Calculated properties

Calculations on I loss from SiH2I2* to form SiH2I* and I* on the Si-terminated (111) facet of C54-type TiSi2 already bearing 10.3 Cl adatoms per nm² (surface cell area 1.36 nm²) with RPBE//rev-vdW-DF2 (remark: the surface itself rearranges; the layer rearranges into a lower form than its reference; the layer has a lower arrangement that the search missed; the barrier may be too high, as the path starts above the reactants' lowest state; counts from the reactant's rearranged layer; the top may be too high, as its layer is in a higher form than the reactant's; may include a further rebuilding of the surface; no saddle was found on the path; the reactant is unbound in this method, so this means little) yield an Ea along the proposed path (from the adsorbed reactant) of 3.09 eV.
Calculations on the reaction Mo((CH3)3CN)2(N(CH3)2)2* → Mo((CH3)3CN)(N(CH3)2)2* + (CH3)3CN* on Mo(321) precovered with 5.4 CH3 per nm² (surface cell area 1.67 nm²) with optB88-vdW//rev-vdW-DF2 (remark: the same calculation in rev-vdW-DF2 missed its lab check on clean surfaces' barriers; the layer rearranges into a higher form than its reference, and a lower one may exist; an adsorbed state may be short-lived; the barrier may be far too high, as the path may not begin at the reactant's lowest pose; the search may have missed a lower arrangement of the layer; no saddle was found on the path) yield an Ea along the proposed path (from the adsorbed reactant) of 0.67 eV.
With optB88-vdW//rev-vdW-DF2, we obtain for the reaction Hf(HN(CH3)2)(N(CH3)2)3(NH)* → Hf(N(CH3)2)3(NH)* + HN(CH3)2* on Hf/N-terminated HfN(100) (remark: the same calculation in rev-vdW-DF2 missed its lab check; no saddle was found on the path) an Ea along the proposed path (from the adsorbed reactant) of 0.60 eV.
Calculations on the reaction Rh(C2H4)2(acac)* → Rh(C2H4)(acac)* + C2H4* on Rh(111) precovered with 10.2 Si per nm² (1.57 nm² cell, acac: acetylacetonate) with RPBE//rev-vdW-DF2 (remark: the surface itself rearranges; a bond is so stretched that an adsorbate may be little more than its pieces; an adsorbed state may be short-lived; no saddle was found on the path; further bonds break past the saddle) yield an Ea along the proposed path (from the adsorbed reactant) of 0.27 eV.